Calculated properties

SevenNet-l3i5 (machine-learned potential) predicts that lead mercury zinc sulfide (Pb6HgZnS8) (P2/m, #10) has a frequency of the lowest Γ-point optical mode (negative values denote imaginary frequencies) of 18.40 cm^-1.
MACE-MPA-0 (machine-learned potential) gives the Mn-Hg-Pb compound Mn4HgPb (P-6m2, #187) (remark: not the ground state) a frequency of the lowest Γ-point optical mode (negative values denote imaginary frequencies) of -37.68 cm^-1.